When Ti2Rh6B (space group Fm-3m) is calculated with r2SCAN, the calculated electronic band gap is 0.00 eV.
We ran HSE06 on GaSiS3 (space group P-31m) and found that its calculated electronic band gap is 2.22 eV.